| Compound | Space group | Functional | Remark | Result |
|---|---|---|---|---|
| tetragonal CdCu2SiSe4 | I-42m, tetragonal | DFT-LDA | - | single-crystal elastic constant C13 62.80 GPa; single-crystal elastic constant C33 93.39 GPa; single-crystal elastic constant C44 37.78 GPa; isotropic Poisson ratio (VRH) 0.336; isotropic aggregate VP 4.462 km/s; polycrystalline transverse sound velocity 2.220 km/s |
| tetragonal Zn5OSe4 | I-4m2, tetragonal | GGA-PBEsol | - | single-crystal elastic constant C13 61.09 GPa; single-crystal elastic constant C33 90.05 GPa; single-crystal elastic constant C44 36.57 GPa; isotropic Poisson ratio (VRH) 0.328; isotropic aggregate VP 4.521 km/s; polycrystalline transverse sound velocity 2.285 km/s |
| hexagonal ordered W0.5Mo0.5SSe | P-6m2, hexagonal | GFN1-xTB (tight binding) | doubtful: it relaxed to a cell whose proportions differ from the given one's by over 8% | single-crystal elastic constant C13 11.80 GPa; single-crystal elastic constant C33 77.85 GPa; single-crystal elastic constant C44 9.32 GPa; isotropic Poisson ratio (VRH) 0.266 |
| tetragonal La3Ge | I4/mmm, tetragonal | GGA-PBEsol | - | single-crystal elastic constant C13 26.51 GPa; single-crystal elastic constant C33 71.98 GPa; single-crystal elastic constant C44 23.59 GPa; direction-averaged ωp 5.014 eV; ab-plane unscreened plasma frequency 5.145 eV; bulk resistivity × MFP, directional mean 9.865 10⁻¹⁶ Ω m² |
| tetragonal TiPtNi2 | P4/mmm, tetragonal | SOGGA | - | single-crystal elastic constant C13 176.0 GPa; single-crystal elastic constant C33 353.1 GPa; single-crystal elastic constant C44 158.3 GPa; direction-averaged ωp 2.619 eV; ab-plane unscreened plasma frequency 2.732 eV; c-axis Drude plasma frequency 2.380 eV |
| rhombohedral Pb2SnBr6 | R-3m, rhombohedral | rVV10 | - | single-crystal elastic constant C13 14.19 GPa; single-crystal elastic constant C33 21.78 GPa; single-crystal elastic constant C44 8.80 GPa; isotropic Poisson ratio (VRH) 0.321 |
| rhombohedral BeZn2S3 | R3m, rhombohedral | GGA-PBEsol | - | single-crystal elastic constant C13 47.72 GPa; single-crystal elastic constant C33 172.0 GPa; single-crystal elastic constant C44 34.13 GPa; isotropic Poisson ratio (VRH) 0.295; isotropic aggregate VP 6.049 km/s; polycrystalline transverse sound velocity 3.263 km/s |
| tetragonal AuAg2In | I4/mmm, tetragonal | GGA-PBEsol | - | single-crystal elastic constant C13 100.9 GPa; single-crystal elastic constant C33 135.7 GPa; single-crystal elastic constant C44 38.29 GPa; isotropic Poisson ratio (VRH) 0.392 |
| Li2AgBiBr6 | R3 | GGA-PBEsol | - | single-crystal elastic constant C13 19.02 GPa; single-crystal elastic constant C33 37.91 GPa; single-crystal elastic constant C44 8.41 GPa; isotropic Poisson ratio (VRH) 0.349; isotropic aggregate VP 2.709 km/s; polycrystalline transverse sound velocity 1.305 km/s |
| rhombohedral SrZnC2O6 | R-3, rhombohedral | GGA-PBEsol | - | single-crystal elastic constant C13 65.51 GPa; single-crystal elastic constant C33 98.67 GPa; single-crystal elastic constant C44 30.94 GPa; isotropic Poisson ratio (VRH) 0.349; isotropic aggregate VP 5.844 km/s; polycrystalline transverse sound velocity 2.813 km/s |
| trigonal Sr3As2 | P-3m1, trigonal | WC | doubtful: it relaxed to a cell whose proportions differ from the given one's by over 8% | single-crystal elastic constant C13 31.65 GPa; single-crystal elastic constant C33 23.14 GPa; single-crystal elastic constant C44 29.48 GPa; isotropic Poisson ratio (VRH) 0.311; isotropic aggregate VP 3.134 km/s; polycrystalline transverse sound velocity 1.642 km/s |
| CsIrS2 | R-3m | SOGGA | - | single-crystal elastic constant C13 45.29 GPa; single-crystal elastic constant C33 101.0 GPa; single-crystal elastic constant C44 42.40 GPa; isotropic Poisson ratio (VRH) 0.258; isotropic aggregate VP 4.343 km/s; polycrystalline transverse sound velocity 2.480 km/s |